Computed values

r2SCAN+rVV10 run on Be-doped rock-salt MgO (1 Be replacing Mg in 16 formula units), (111) film at +1% biaxial strain, space group Cm, pseudocubic axes a ≤ b ≤ c (remark: not checked against measurements) finished: unit cell parameter a = 4.198 Å, unit-cell edge length b = 4.199 Å, c = 4.199 Å, V_f.u. = 18.50 Å³, largest departure of a unit-cell angle from 90° = 0.7 degrees
LDA run on parallel bilayer of boron phosphide on MoS2 in AbA Ca stacking, registry given bottom first, anions in caps, strained to a shared lattice constant a (remark: not checked against measurements) finished: VBM relative to the vacuum level above = -5.294 eV, E_C − E_vac,top = -4.483 eV
LAK on r2SCAN geometries run on amorphous InGaZnO4 (cooled at 270 K/ps), O atom (bonded to 2 In and 1 Ga; 2.60 Å from the defect) at interstitial H (charge +1; as a hydroxyl; nearest metals Ga at 2.5 Å, In at 2.7 Å, Zn at 3.0 Å, In at 3.2 Å and Ga at 3.6 Å) (remark: such values missed their lab check; a learned potential made the glass) finished: nuclear quadrupole coupling constant C_Q of ¹⁷O = 4.80 MHz
HSE06 run on monoclinic HfO2 in P21/c, monoclinic, Tc dopant on a Hf site, μ_tot(q = -3) = 0 μB, μ_tot(q = -4) = 1 μB, q = -3 in a metastable atomic configuration (remark: one charge is never the lowest (negative U); a lower electronic state was found; the host also self-traps holes; such values missed their lab check) finished: luminescence band width at 0 K for capture of a hole by the defect with charge -4 = 0.47 eV
PBEsol + Boltzmann transport with a constant mean free path run on HgIn in R-3m, r2SCAN structure (remark: not checked against measurements) finished: orbital magnetoresistance with the field perpendicular to the current (three-axis average, field × mean free path = 100 T nm) = 1.1 %, orbital magnetoresistance with the field perpendicular to the current (three-axis average, field × mean free path = 1000 T nm) = 28 %, three-axis-averaged longitudinal orbital magnetoresistance at Bλ = 100 T·nm = 0.62 %, three-axis-averaged longitudinal orbital magnetoresistance at Bλ = 1000 T·nm = 20 %
r2SCAN+rVV10 run on single Hf atom on S-deficient freestanding monolayer 1T-SnS2, one S atom removed from the top surface, as adsorbed, bottom-side approach (remark: this method missed its lab check) finished: z − z_mid, with z_mid the mid-plane of the sheet = -2.28 Å
ωB97M-V/SMD//B3LYP-D4 run on acidic In–N hydrolysis (cluster: In(OH)2(H2O)-NHIn(OH)2(H2O), model for: InN, etchant: aq. H3O⁺), 3 additional explicit water molecules, 1 M etchant, hydrolysis (remark: this method missed its lab check; the metal has fewer neighbors than in many solids, so may react far more easily than its film; the metal may hold too few waters; ωB97M-V's barriers on metals are below measured ones; forms with a further bridge, which can be much lower, were left out) finished: electronic part (gas phase) of the Gibbs activation barrier at 25 °C = 81.8 kJ/mol, implicit-solvent correction to the activation free energy at 25 °C = -4.7 kJ/mol, ΔZPE‡ at 25 °C = -3.3 kJ/mol, thermal enthalpy term ΔH‡_therm of the Gibbs energy of activation at 25 °C = -2.7 kJ/mol, activation entropy term −TΔS‡ at 25 °C = 6.0 kJ/mol
r2SCAN run on bixbyite In2O3 in Ia-3, cubic, Co interstitial migration, path: the lowest for long-range travel, charge +2 (remark: a rival form or path lies close; the supercell may bias an open shell's anisotropy; a doubtful electronic state; not checked against measurements) finished: migration energy E_m at ΔV/V_0 = -1.5% (hydrostatic) = 0.819 eV, migration energy E_m at ΔV/V_0 = +1.5% (hydrostatic) = 0.630 eV, lowest migration barrier over all orientations under -2% biaxial strain in the (001) plane = 0.826 eV, migration energy at -1% strain under uniaxial stress along [110], most favorable orientation = 0.697 eV, migration energy at +1% strain under uniaxial stress along [110], most favorable orientation = 0.661 eV
HSE06 (relaxed in HSE06) run on self-trapped holes (a peroxide at charge +2) in amorphous In-Ga-Zn oxide (In:Ga:Zn = 1:1:2), on atoms within a few Å of an O site at the top of the valence band, originally bonded to Zn at 1.95 Å, Zn at 2.02 Å, In at 2.12 Å, In at 2.35 Å, Fermi level at the conduction band minimum, against the perfect film (remark: a learned potential made the glass; not checked against measurements, and a related check on crystals missed; one site in one model) finished: E_form, charge state +2 = 3.95 eV
rev-vdW-DF2//r2SCAN+rVV10 run on amorphous Al2O3 with 7.2 OH per nm², reaction [C5H7O2]* + AlMe2(OiPr) → Me* + [C5H7O2]AlMe(OiPr)* (AlMe2(OiPr) = isopropoxodimethylaluminium) at a full inhibitor layer of acetylacetone (enol) (bound by Hacac + OH* → C5H7O2* + H2O; 3.6 per nm²), less one molecule per cell,, 1.11 nm² cell (remark: not checked against measurements; one patch of a glass that a learned potential made; the slab has a lower form) finished: reaction energy from the separated reactants to the adsorbed products = -0.67 eV
B2GP-PLYP-D3(BJ)//ωB97X-D3(BJ) run on gaseous TeH(NEtMe), name: (ethylmethylamido)hydridotellurium (remark: not checked against measurements) finished: VIE = 8.20 eV, adiabatic EA (anion relaxes to weakly associated fragments) = 0.59 eV, vertical detachment energy of the anion (weakly bound fragments) = 2.26 eV
rev-vdW-DF2 run on adsorbed W(N(CH3)2) on W(110) finished: total net Bader charge summed over the adsorbate atoms = -0.31 e, adsorbate-induced work function change, one adsorbate per 1.14 nm² = -0.86 eV, wavenumber of the stiffest harmonic adsorbate mode = 2990 cm⁻¹